Calculated properties

DFT-r2SCAN gives NbO8ScTaY (space group No. 3) (uniaxially strained by +3% along [100], zero transverse strain) an E_strain of 9.292 meV per atom and a σ (uniaxial, tension positive) of 8.481 GPa. DFT-PBEsol gives Rh3MnAs4 (space group Pm) a longitudinal sound speed in the polycrystalline material of 5.484 km/s, an isotropic aggregate VS of 2.852 km/s and a Debye temperature from elastic wave velocities of 387.3 K.